According to ωB97M-V/SMD//B3LYP-D4, the fifth transition state in the aqueous oxidation of the Ge-Si bond of Ge(OH)2F-SiH3 (a cluster model of SiGe) by HO2⁻ (3 further explicit waters, etchant at 1 mol/L, multistep oxidation; at this point: Si-O breaks and H transfer) has an intrinsic atomic orbital partial charge on the central germanium atom of 0.86 e and a leaving Si atom charge (IAO) of 1.03 e.